{"formula": "tetragonal AlKTe2", "sg": "I4/mcm, tetragonal", "xc": "HSE06", "net magnetization [μ_B/atom]": 0.00}
{"formula": "PdZn3", "sg": "I4/mmm", "xc": "r2SCAN", "net magnetization [μ_B/atom]": 0.00}
{"formula": "orthorhombic AsNa", "sg": "P212121, orthorhombic", "xc": "HSE06", "net magnetization [μ_B/atom]": 0.00}
{"formula": "orthorhombic FeMg2O4", "sg": "Cmmm, orthorhombic", "xc": "r2SCAN+U", "net magnetization [μ_B/atom]": 0.00}
{"formula": "tetragonal Co4Fe3Ge", "sg": "P4/mmm, tetragonal", "xc": "r2SCAN", "net magnetization [μ_B/atom]": 1.97}
{"formula": "orthorhombic IrNi2", "sg": "Cmcm, orthorhombic", "xc": "r2SCAN", "net magnetization [μ_B/atom]": 0.67}
{"formula": "tetragonal Hg8In", "sg": "I4/mmm, tetragonal", "xc": "vdW-DF-cx", "net magnetization [μ_B/atom]": 0.00}
{"formula": "LaCuTe2", "sg": "P21/c", "xc": "r2SCAN", "net magnetization [μ_B/atom]": 0.00}
{"formula": "orthorhombic CuFeIrS4", "sg": "Imma, orthorhombic", "xc": "r2SCAN", "net magnetization [μ_B/atom]": 0.00}
{"formula": "Zr5GaSn3", "sg": "P63/mcm", "xc": "r2SCAN", "net magnetization [μ_B/atom]": 0.00}
{"formula": "orthorhombic AgSn2Te3", "sg": "Immm, orthorhombic", "xc": "r2SCAN+rVV10", "net magnetization [μ_B/atom]": 0.00}
{"formula": "rhombohedral Ir7Pt", "sg": "R-3m, rhombohedral", "xc": "r2SCAN+rVV10", "net magnetization [μ_B/atom]": 0.00}